formula  case  theory  remark  stable charge across the gap of Si0.75Ge0.25 [e]
SiO2 on Si0.75Ge0.25(001) strained to Si  Si dangling bond (backed by two Si and one Ge, a centre of the Pb family) with added H near the interface, 0.9 Å into the Si0.75Ge0.25 from interface 1  r2SCAN  one site in one model; shallow levels aren't counted; a lower structure may be missing  0.00
V_O + 2H defect close to the interface of HfO$_{2}$/SiO$_{2}$ on Si$_{0.75}$Ge$_{0.25}$(001) strained to match Si  in a-SiO$_{2}$, 0.9 Å from Si$_{0.75}$Ge$_{0.25}$/SiO$_{2}$ interface 1 at the top Si$_{0.75}$Ge$_{0.25}$(001) surface  HISS  one site in one model; shallow levels aren't counted  0.00